Computed values

compound & symmetry & system & method & remark & result \\
\hline
anatase (TiO2) & - & Ar_{i}, Δμ_i = 0 for all elements, relative to the elemental phases & rev-vdW-DF2 with HSE06 band edges & a lower state may be missing; the guest may have taken a host atom's site; not checked against measurements & defect formation enthalpy with the Fermi energy at midgap 4.94 eV; energetically most favorable charge state, Fermi level halfway between VBM and CBM 2 e \\
3R-MoS2 & R3m, rhombohedral & Ru_{Mo}, Δμ_i = 0 for all elements, relative to the elemental phases & r²SCAN+rVV10 with HSE06 band edges & not checked against measurements & defect formation enthalpy with the Fermi energy at midgap 3.02 eV; energetically most favorable charge state, Fermi level halfway between VBM and CBM 0.00 e \\
alpha-GeTe & R3m & Ir on Ge's site, with the pure elements as reservoirs & rev-vdW-DF2 with HSE06 band edges & not checked against measurements & defect formation enthalpy with the Fermi energy at midgap 1.13 eV; energetically most favorable charge state, Fermi level halfway between VBM and CBM -3 e \\
zinc-blende AlAs & F-43m & Cl on As's site, with the pure elements as reservoirs & rev-vdW-DF2 with HSE06 band edges & not checked against measurements & defect formation enthalpy with the Fermi energy at midgap 0.74 eV; energetically most favorable charge state, Fermi level halfway between VBM and CBM 2 e \\
ordered Ga0.125Al0.875N & Cm, monoclinic & Si_{Al}, ordered alloy, 4b site with 4 N nearest neighbors at an average distance of 1.89 Å, chemical potentials set to those of the pure elements & r²SCAN with HSE06 band edges & not checked against measurements & defect formation enthalpy with the Fermi energy at midgap 0.58 eV; energetically most favorable charge state, Fermi level halfway between VBM and CBM 1 e \\
macedonite (PbTiO3) & - & Ni_{Pb}, Δμ_i = 0 for all elements, relative to the elemental phases & r²SCAN with HSE06 band edges & not checked against measurements & defect formation enthalpy with the Fermi energy at midgap 1.18 eV; energetically most favorable charge state, Fermi level halfway between VBM and CBM 0.00 e \\
zinc blende GaAs & - & Cu_{Ga}, Δμ_i = 0 for all elements, relative to the elemental phases & HSE06 & not checked against measurements & defect formation enthalpy with the Fermi energy at midgap 1.69 eV; energetically most favorable charge state, Fermi level halfway between VBM and CBM -2 e; defect formation energy of the 0 charge state for E_F at the valence band edge 2.23 eV; defect formation energy of the -1 charge state for E_F at the valence band edge 2.43 eV; defect formation energy of the -2 charge state for E_F at the valence band edge 3.05 eV \\
4H-SiC & - & N_{C}, substitution at the 2b Wyckoff site, 4-fold coordinated by silicon, mean distance 1.88 Å, chemical potentials set to those of the pure elements & r²SCAN with HSE06 band edges & not checked against measurements & defect formation enthalpy with the Fermi energy at midgap -1.28 eV; energetically most favorable charge state, Fermi level halfway between VBM and CBM 1 e \\
sinoite (Si2ON2) & - & Mo_{i}, Δμ_i = 0 for all elements, relative to the elemental phases & r²SCAN with HSE06 band edges & a lower state may be missing; not checked against measurements & defect formation enthalpy with the Fermi energy at midgap 5.75 eV; energetically most favorable charge state, Fermi level halfway between VBM and CBM 1 e \\
Pb2ZrTiO6 & R3m & Zn on Pb's site, on the 3a site with 9 O neighbours at a mean 2.77 Å, with the pure elements as reservoirs & rev-vdW-DF2 with HSE06 band edges & not checked against measurements & defect formation enthalpy with the Fermi energy at midgap 0.90 eV; energetically most favorable charge state, Fermi level halfway between VBM and CBM 0.00 e \\
rhombohedral YOF & R-3m, rhombohedral & Si_{i}, Δμ_i = 0 for all elements, relative to the elemental phases & r²SCAN with HSE06 band edges & a lower state may be missing; the guest may have taken a host atom's site; an unsure finite-size correction; not checked against measurements & defect formation enthalpy with the Fermi energy at midgap 3.60 eV; energetically most favorable charge state, Fermi level halfway between VBM and CBM 4 e \\
B-Ta2O5 & - & Be_{Ta}, dopant-favourable growth limit, (Δμ_Be, Δμ_Ta) = (-4.85, -8.07) eV with respect to the elements & r²SCAN with HSE06 band edges & not checked against measurements & defect formation enthalpy with the Fermi energy at midgap 2.74 eV \\
ordered Hf0.5Zr0.5O2 & P-1, triclinic & Ta_{Hf}, chemically ordered alloy, elemental reservoirs (Δμ_i = 0 for all species) & HSE06 & a hybrid suits this metal reservoir poorly; not checked against measurements & defect formation enthalpy with the Fermi energy at midgap 1.48 eV; energetically most favorable charge state, Fermi level halfway between VBM and CBM 1 e; defect formation energy of the +1 charge state for E_F at the valence band edge -1.24 eV; defect formation energy of the 0 charge state for E_F at the valence band edge 3.35 eV; defect formation energy of the -1 charge state for E_F at the valence band edge 8.44 eV \\
HfSiO4 & I41/amd, tetragonal & H_{i}, Δμ_i = 0 for all elements, relative to the elemental phases & rev-vdW-DF2 with HSE06 band edges & a lower state may be missing; not checked against measurements & defect formation enthalpy with the Fermi energy at midgap 1.05 eV; energetically most favorable charge state, Fermi level halfway between VBM and CBM 1 e \\